Computed values

Q: What does GGA-PBEsol give for TiNb₄VN₆ [P3m1]?
A: The DOS within ~0.4 eV of EF is 0.534 states/eV per atom.

Q: What does r²SCAN give for MgAl₂ [Fmmm]?
A: The DOS within ~0.4 eV of EF is 0.375 states/eV per atom.

Q: What does GGA-PBE give for Fe₂IrPd [P4/mmm] (+0.8% biaxial strain parallel to (001)) (remark: doubtful: the average over energy may be far from the value at the Fermi level itself, and can even change the other way)?
A: The DOS within ~0.4 eV of EF is 0.810 states/eV per atom.

Task: estimate the DFT-LDA result for MoVSn₂Se₈ [Pm] ((001) biaxial strain, ε∥ = +1.6%, ε⊥ = 0).
Answer: DOS within ~0.4 eV of EF 0.454 states/eV per atom